{"compound": "wurtzite ZnSe", "system": "(10-10) surface plane, film thickness 3.5 Å", "method": "DFT (LDA)", "electron affinity [eV]": 3.73, "expt.": "ZnSe (F-43m): electron affinity = 4.09 eV (300 K)"}
{"compound": "Sn3SSe5", "system": "neutral V_Se (site 1 of 5) in a sheet, 27-atom simulation cell", "method": "HSEsol", "remark": "doubtful", "electron affinity [eV]": 4.90}
{"compound": "zincblende SnC", "system": "(110) surface plane, H-passivated thin film, t = 7.1 Å", "method": "HSE06@PBE", "electron affinity [eV]": 2.12}
{"compound": "PbAs2O6", "space_group": "P-31m", "system": "(11-20) surface, 7.5 Å film", "method": "DFT (PBEsol)", "electron affinity [eV]": 4.42}
{"compound": "cubic HgTe", "space_group": "F-43m", "system": "(110) surface plane, film thickness 14.0 Å", "method": "DFT (r2SCAN)", "electron affinity [eV]": 4.48, "expt.": "HgTe (F-43m): electron affinity = 5.5 eV"}
{"compound": "rock-salt PbSe", "space_group": "Fm-3m", "system": "(001) surface, 9.3 Å film", "method": "SCAN", "electron affinity [eV]": 3.75, "expt.": "PbSe (Fm-3m): electron affinity = 4.2 eV"}
{"compound": "wurtzite AlAs", "space_group": "P63mc", "system": "(10-10) surface plane, film thickness 10.4 Å", "method": "HSE06@PBE", "electron affinity [eV]": 3.52, "expt.": "AlAs (zincblende, F-43m): electron affinity = 3.5 eV (298 K)"}
{"compound": "MgZnSe2", "space_group": "R3m", "system": "(11-20) surface, 6.1 Å film", "method": "PBEsol+D3(BJ)", "electron affinity [eV]": 3.55}